Computed values

With vdW-DF-cx, we obtain for the V-Mn-Al compound V₂MnAl (#131) a calculated bandgap of 0.0 eV.
Calculations on hafnium titanium tungsten nitride (HfTiW₄N₂) (#99) (1/1 superlattice) with HSE06 yield a calculated bandgap of 0.0 eV.